Simulation summary

a layer of W adatoms on the W(110) surface (cell cross-section 1.14 nm^2) was studied in optB88-vdW//rev-vdW-DF2 (remark: not checked against measurements), where its E_f per adsorbate at 0.9 nm⁻² (average, referenced to bulk W) equals 1.22 eV and its E_f per adsorbate at 14.1 nm⁻² (average, referenced to bulk W) equals 0.01 eV.
an adlayer of atomic N on N-terminated ε-TaN(10-11) (cell cross-section 1.12 nm^2) was studied in rev-vdW-DF2 (remark: not checked against measurements; the surface itself rearranges; a forced packing, past saturation), where its adlayer formation energy per adsorbate at 11.6/nm², with gas-phase N₂ as the reference state equals 0.45 eV.
Within rev-vdW-DF2, the SiF/NiSi(010) adlayer (Ni/Si-terminated substrate, axes b < a < c) (cell cross-section 1.16 nm^2) (remark: not checked against measurements) is found to have a Ē_f per adsorbate (θ = 0.9 nm⁻², zero of energy: HF(g), SiH₄(g), H₂(g)) of -2.10 eV, a Ē_f per adsorbate (θ = 6.9 nm⁻², zero of energy: HF(g), SiH₄(g), H₂(g)) of -2.19 eV, a Ē_f per adsorbate (θ = 8.7 nm⁻², zero of energy: HF(g), SiH₄(g), H₂(g)) of -1.90 eV, a Ē_f per adsorbate (θ = 10.4 nm⁻², zero of energy: HF(g), SiH₄(g), H₂(g)) of -1.69 eV, a Ē_f per adsorbate (θ = 12.1 nm⁻², zero of energy: HF(g), SiH₄(g), H₂(g)) of -1.51 eV and a Ē_f per adsorbate (θ = 13.0 nm⁻², zero of energy: HF(g), SiH₄(g), H₂(g)) of -1.39 eV.
O adatom overlayer on Ni(111) (cell cross-section 0.85 nm^2) was studied in r2SCAN+rVV10//rev-vdW-DF2 (remark: not checked against measurements), where its adlayer formation energy per adsorbate at 1.2/nm², with gas-phase O₂ as the reference state equals -2.64 eV, its adlayer formation energy per adsorbate at 4.7/nm², with gas-phase O₂ as the reference state equals -2.70 eV, its adlayer formation energy per adsorbate at 7.1/nm², with gas-phase O₂ as the reference state equals -2.46 eV, its adlayer formation energy per adsorbate at 9.4/nm², with gas-phase O₂ as the reference state equals -2.24 eV, its adlayer formation energy per adsorbate at 11.8/nm², with gas-phase O₂ as the reference state equals -2.01 eV and its adlayer formation energy per adsorbate at 15.3/nm², with gas-phase O₂ as the reference state equals -1.67 eV.
Within r2SCAN+rVV10//rev-vdW-DF2, adsorbed SiF on the (111) surface of iridium (cell cross-section 1.03 nm^2) (remark: at best metastable in rev-vdW-DF2; lies above a mixture of thinner and denser layers in rev-vdW-DF2) is found to have a Ē_f per adsorbate (θ = 13.6 nm⁻², zero of energy: HF(g), SiH₄(g), H₂(g)) of -2.26 eV.
the Cp-covered CoSi₂(111) surface terminated by Si (cell cross-section 1.49 nm^2) was studied in rev-vdW-DF2 (remark: not checked against measurements; a forced packing, past saturation), where its average formation energy per adsorbed species at 6.1 per square nanometre, relative to CH₄ and H₂ in the gas phase equals 6.42 eV.
an adlayer of CN on Si/Ti-terminated Ti5Si3(0001) (1.44 nm² cell) was studied in RPBE//rev-vdW-DF2 (remark: not checked against measurements; the surface itself rearranges; at best metastable in rev-vdW-DF2; its magnetic state may differ from rev-vdW-DF2's; the program warned about an electronic state), where its Ē_f per adsorbate (θ = 9.7 nm⁻², zero of energy: CH₄(g), NH₃(g), H₂(g)) equals 2.73 eV.
C adatom overlayer on Si-terminated MoSi₂(112) (tetragonal phase) (cell cross-section 1.24 nm^2) was studied in rev-vdW-DF2 (remark: not checked against measurements; the surface itself rearranges; at best metastable in rev-vdW-DF2), where its average formation energy per adsorbed species at 8.1 per square nanometre, relative to CH₄ and H₂ in the gas phase equals 2.36 eV.
Within RPBE//rev-vdW-DF2, an adlayer of dmap on Cu(111) (1.41 nm² cell, dmap: 1-dimethylamino-2-propoxide) (remark: not checked against measurements; the surface itself rearranges; a forced packing, past saturation) is found to have an average formation energy ΔE_form per adsorbed species at 5.7 adsorbates/nm², with gaseous CH₄, H₂O, NH₃ and H₂ as references of 8.77 eV.
Within RPBE//rev-vdW-DF2, a layer of adsorbed CN on the Al-terminated γ-TiAl(110) slab (cell cross-section 1.37 nm^2) (remark: not checked against measurements; the surface itself rearranges; at best metastable in rev-vdW-DF2; may be far too high, as forms that rebuild the surface were set aside) is found to have a Ē_f per adsorbate (θ = 14.6 nm⁻², zero of energy: CH₄(g), NH₃(g), H₂(g)) of 2.30 eV.
Within optB88-vdW//rev-vdW-DF2, IrSi(011) (axes b < a < c), Si-terminated, with an atomic Cl adlayer (cell cross-section 1.57 nm^2) (remark: not checked against measurements) is found to have an adlayer formation energy per adsorbate at 10.2/nm², with gas-phase Cl₂ as the reference state of -1.79 eV.
adsorbed NH on the (0001) surface of cobalt (cell cross-section 0.85 nm^2) was studied in rev-vdW-DF2 (remark: not checked against measurements; lies above a mixture of thinner and denser layers in rev-vdW-DF2), where its average formation energy per adsorbed species at 10.6 per square nanometre, relative to NH₃ and H₂ in the gas phase equals -0.08 eV.
atomic Cl adlayer on Si-terminated NbSi₂(101̄2) (cell cross-section 1.53 nm^2) was studied in rev-vdW-DF2 (remark: not checked against measurements; the surface itself rearranges), where its adlayer formation energy per adsorbate at 6.5/nm², with gas-phase Cl₂ as the reference state equals -2.17 eV, its adlayer formation energy per adsorbate at 7.8/nm², with gas-phase Cl₂ as the reference state equals -2.02 eV, its adlayer formation energy per adsorbate at 9.1/nm², with gas-phase Cl₂ as the reference state equals -1.93 eV and its adlayer formation energy per adsorbate at 11.1/nm², with gas-phase Cl₂ as the reference state equals -1.78 eV.
an adsorbed N(CH₃)₂ layer on Sc/Si-terminated ScSi(010) (lattice constants c < a < b) (cell cross-section 1.16 nm^2) was studied in rev-vdW-DF2 (remark: not checked against measurements; the program warned about an electronic state), where its Ē_f per adsorbate (θ = 4.3 nm⁻², zero of energy: CH₄(g), NH₃(g), H₂(g)) equals 0.77 eV and its Ē_f per adsorbate (θ = 6.0 nm⁻², zero of energy: CH₄(g), NH₃(g), H₂(g)) equals 1.15 eV.
an adlayer of NH on Al-terminated NiAl(100) (1.0 nm² cell) was studied in RPBE//rev-vdW-DF2 (remark: not checked against measurements; the surface itself rearranges; lies above a mixture of thinner and denser layers in rev-vdW-DF2), where its average formation energy per adsorbed species at 4.0 per square nanometre, relative to NH₃ and H₂ in the gas phase equals -0.80 eV.
Within RPBE//rev-vdW-DF2, a layer of NH₂ adsorbed on the (001) face of beta-Mo₂N terminated by both molybdenum and nitrogen (cell cross-section 1.08 nm^2) (remark: not checked against measurements) is found to have an average formation energy per adsorbed species at 10.2 per square nanometre, relative to NH₃ and H₂ in the gas phase of -0.22 eV, an average formation energy per adsorbed species at 11.1 per square nanometre, relative to NH₃ and H₂ in the gas phase of -0.13 eV and an average formation energy per adsorbed species at 12.0 per square nanometre, relative to NH₃ and H₂ in the gas phase of 0.01 eV.